First-principles data

When CaPt2In7 in I4/mmm is calculated with DFT (r2SCAN), the mean Bader charge (Ca) is 1.30 e, the mean Bader charge (Pt) is -1.29 e and the mean Bader charge (In) is 0.18 e.
When SrMg3Sn2 in C2/m is calculated with DFT (r2SCAN), the mean Bader charge (Sr) is 1.39 e, the mean Bader charge (Mg) is 1.39 e and the mean Bader charge (Sn) is -2.78 e.
When orthorhombic NbW2Mo3 in Imma, orthorhombic is calculated with DFT (r2SCAN), the mean Bader charge (Nb) is 0.62 e, the mean Bader charge (W) is -0.23 e and the mean Bader charge (Mo) is -0.05 e.
When monoclinic AgTeSe4 in P2/c, monoclinic is calculated with r2SCAN+rVV10, the mean Bader charge (Ag) is 0.34 e, the mean Bader charge (Te) is 0.55 e and the mean Bader charge (Se) is -0.22 e.